Simulation summary

- H adsorbed on clean Nb(110), coverage 13.0 nm⁻², cell area 0.92 nm²: r2SCAN+rVV10 (remark: from a provisional projection) ICOHP_avg,before of retained Nb–Nb back bonds for surface Nb that ends up bonded to 3 added H -2.13 eV, mean ICOHP per intact Nb–Nb back bond in the modified surface, surface Nb carrying 3 added H -1.85 eV